Calculated properties

## triclinic Co3 F8 (P-1, no. 2)
r²SCAN+U results
largest local moment: 3.09 Bohr magnetons
net magnetization: 0.26 T
magnetic energy difference ΔE = E_other − EFM (lowest-energy other order): -64 meV per magnetic atom

## cubic Ac2 Cr1 H6 (Fm-3m, no. 225)
HSE06 results
calculated smallest direct band-gap energy Eg,dir: 1.00 eV

## cubic Gd6 In1 Sn1 (Fm-3m, no. 225)
PBE results
largest local moment: 7.40 Bohr magnetons
net magnetization: 2.29 T
abs((N_↑ − N_↓)/(N_↑ + N_↓)) at EF: 10 %
magnetic energy difference ΔE = E_other − EFM (lowest-energy other order): 15 meV per magnetic atom

## tetragonal O4 Sb1 Sc1 (I-4m2, no. 119)
r2SCAN results
net magnetic moment μ: 0.0 Bohr magnetons per atom

## BaInO2Cl (P-6m2)
r2SCAN results
ρ_calc: 4.59 g cm⁻³
decomposition energy ΔEd (compound minus competing phases): 501 meV atom⁻¹
cohesive energy per atom: 4.20 eV/atom

## monoclinic Be2 N3 Nb1 (Cc, no. 9)
r²SCAN, harmonic results
frequency of the lowest-lying optic mode at the Brillouin-zone centre (r²SCAN, imaginary taken as negative): 115 cm⁻¹
highest Γ-point phonon frequency without LO-TO splitting (r2SCAN): 851 cm⁻¹
lowest phonon frequency at cell-doubling wave vectors from r2SCAN (negative values denote imaginary modes): 103 cm⁻¹
ω_max (r2SCAN): 998 cm⁻¹
r²SCAN mean phonon frequency: 516 cm⁻¹
r2SCAN first phonon gap ω_top/ω_bottom (no gap = 1): 1

## monoclinic F1 O1 Sb1 (P2_1/m, no. 11)
HSE06 results
calculated energy gap: 4.4 eV

## tetragonal Ga2 Se4 Sr1 (I422, no. 97)
HSE06 results
calculated smallest direct band-gap energy Eg,dir: 2.98 eV